{"compound": "beta-cristobalite SiO2", "space_group": "I-42d", "system": "+4.5% biaxial strain in the (100) plane", "method": "r2SCAN", "unit cell dimension c [Å]": 7.654, "D_calc [g/cm^3]": 1.986, "mean nearest-neighbour (NN) spacing [Å]": 1.614, "minimum distance from Si to its nearest neighbors [Å]": 1.612, "d_max from Si to its first coordination shell [Å]": 1.619, "observed": "unstrained SiO2 (amorphous, fused quartz glass): density = 2.2 g/cm³ (293 K); unstrained SiO2 (β-cristobalite, I-42d): a = 5.07, c = 7.17 Å"}
{"compound": "In6As5N", "space_group": "P31m", "system": "+1% biaxial strain in the (10-10) plane", "method": "r2SCAN", "unit cell dimension c [Å]": 6.915, "D_calc [g/cm^3]": 5.706, "mean nearest-neighbour (NN) spacing [Å]": 2.451, "minimum distance from As to its nearest neighbors [Å]": 2.606, "d_max from As to its first coordination shell [Å]": 2.712, "relative change in the (10-10) interplanar spacing [%]": -0.784}
{"compound": "tetragonal CrRh4", "space_group": "I4/m", "system": "-1% uniaxial strain parallel to [100]", "method": "r2SCAN", "unit cell dimension c [Å]": 3.820, "D_calc [g/cm^3]": 11.33, "mean nearest-neighbour (NN) spacing [Å]": 2.654, "minimum distance from Cr to its nearest neighbors [Å]": 2.647, "d_max from Cr to its first coordination shell [Å]": 2.696, "strain averaged over the two transverse directions [%]": 0.304}
{"compound": "tetragonal MgAl2GeN4", "space_group": "I-42m", "system": "biaxially strained by +3% in the (100) plane", "method": "r2SCAN", "unit cell dimension c [Å]": 8.982, "D_calc [g/cm^3]": 3.797, "mean nearest-neighbour (NN) spacing [Å]": 1.916, "minimum distance from N to its nearest neighbors [Å]": 1.887, "d_max from N to its first coordination shell [Å]": 2.072, "relative change in the (100) interplanar spacing [%]": -3.322}
{"compound": "hexagonal HfWS2Te2", "space_group": "P-6m2", "method": "r²SCAN+rVV10", "remark": "doubtful", "unit cell dimension c [Å]": 13.25}
{"compound": "HP-Bi2O3", "space_group": "P31c", "system": "-1.6% biaxial strain in the (10-10) plane", "method": "r2SCAN", "unit cell dimension c [Å]": 5.990, "D_calc [g/cm^3]": 9.887, "mean nearest-neighbour (NN) spacing [Å]": 2.124, "minimum distance from Bi to its nearest neighbors [Å]": 2.117, "d_max from Bi to its first coordination shell [Å]": 2.435, "relative change in the (10-10) interplanar spacing [%]": 0.733, "observed": "unstrained Bi2O3 (monoclinic, P21/c): density = 9200 kg/m³"}
{"compound": "delafossite copper aluminum oxide", "space_group": "R-3m", "system": "biaxially strained by -1% in the (11-20) plane", "method": "r2SCAN", "unit cell dimension c [Å]": 16.80, "D_calc [g/cm^3]": 5.213, "mean nearest-neighbour (NN) spacing [Å]": 1.857, "minimum distance from Cu to its nearest neighbors [Å]": 1.848, "d_max from Cu to its first coordination shell [Å]": 1.848, "relative change in the (11-20) interplanar spacing [%]": 0.558, "observed": "unstrained CuAlO2 (delafossite, R-3m): a = 2.858, c = 16.958 Å; unstrained CuAlO2 (rhombohedral, R-3m): density = 5.104 g/cm³ (X-ray)"}
{"compound": "trigonal Pb2SnSe2Te", "space_group": "P-3m1", "system": "biaxially strained by +1.5% in the (10-10) plane", "method": "r2SCAN", "unit cell dimension c [Å]": 10.97, "D_calc [g/cm^3]": 7.323, "mean nearest-neighbour (NN) spacing [Å]": 3.095, "minimum distance from Te to its nearest neighbors [Å]": 3.247, "d_max from Te to its first coordination shell [Å]": 3.253, "relative change in the (10-10) interplanar spacing [%]": -1.295}
{"compound": "Sr2OsGa", "space_group": "R3m", "method": "r2SCAN", "remark": "doubtful: two programs disagree under PBEsol", "unit cell dimension c [Å]": 25.03}
{"compound": "Lu2O2Te", "space_group": "P-3m1", "system": "-1% biaxial strain in the (10-10) plane", "method": "HSE06", "unit cell dimension c [Å]": 7.015, "D_calc [g/cm^3]": 9.548, "mean nearest-neighbour (NN) spacing [Å]": 2.379, "minimum distance from Lu to its nearest neighbors [Å]": 2.206, "d_max from Lu to its first coordination shell [Å]": 2.279, "relative change in the (10-10) interplanar spacing [%]": 0.752}
{"compound": "tetragonal Nb2Ni", "space_group": "I4/mcm", "system": "biaxially strained by +1.6% in the (100) plane", "method": "r2SCAN", "unit cell dimension c [Å]": 4.934, "D_calc [g/cm^3]": 8.563, "mean nearest-neighbour (NN) spacing [Å]": 2.572, "minimum distance from Ni to its nearest neighbors [Å]": 2.467, "d_max from Ni to its first coordination shell [Å]": 2.659, "relative change in the (100) interplanar spacing [%]": -1.709}
{"compound": "chalcopyrite zinc tin phosphide", "system": "biaxially strained by +2.4% in the (100) plane", "method": "r2SCAN", "unit cell dimension c [Å]": 11.60, "D_calc [g/cm^3]": 4.414, "mean nearest-neighbour (NN) spacing [Å]": 2.437, "minimum distance from Sn to its nearest neighbors [Å]": 2.539, "d_max from Sn to its first coordination shell [Å]": 2.541, "relative change in the (100) interplanar spacing [%]": -2.359, "observed": "unstrained ZnSnP2 (chalcopyrite, I-42d): a = 5.65, c = 11.3 Å (298 K), density = 4.53 g/cm³ (from lattice constants)"}